Computed values

crystal  space group  theory  net Bader charge of hydrogen [e]
Pd₃Na₂H₉  P-3m1  DFT-r2SCAN  -0.22
Cs2RuRhH6  P-3m1  DFT-r2SCAN  -0.33
K3AuH5  I4/mcm  DFT-r2SCAN  -0.40
KTcTlH9  P3m1  DFT-r2SCAN  -0.27